Simulation summary

[ωB97M-V/SMD//B3LYP-D4] first intermediate for Mo-O bond breaking with aqueous H2PO4⁻ as the etching species (MoO3 represented by the MoO2(OH)-OMoO2OH cluster), 3 further explicit waters, etchant at 1 mol/L, a path on which the metal first binds the new group; at this point: with the bond whole and a new group other than water on the metal: Wiberg bond index of the Mo–O bond to the leaving group = 0.77, IAO charge on the central Mo atom = 1.92 e, leaving O atom charge (IAO) = -0.81 e